Simulation summary

Compound & Space group & Case & Functional & Result \\
\hline
cadmium arsenide CdAs$_2$ & I4$_1$22 & - & LDA & calculated min. direct gap 0.839 eV \\
zinc tin silicide Zn$_5$SnSi & P4/mmm & cell parameters taken from Pd$_5$SnSi & PBEsol & DOS within ~0.2 eV of E$_F$ 0.320 states/eV per atom \\
sodium silver chloride NaAg$_4$Cl$_5$ & I4/mmm & +1.5% axial strain in the [001] direction & r2SCAN+D4 & atomic volume 21 Å³/atom \\
Mn-Co compound MnCo & P4/mmm & - & PBEsol+DMFT & largest long-lived d-shell local moment in the paramagnetic state 1.017 μ_B; highest instantaneous on-site magnetic moment of the d electrons 2.261 μ_B; mass enhancement factor 2.101 \\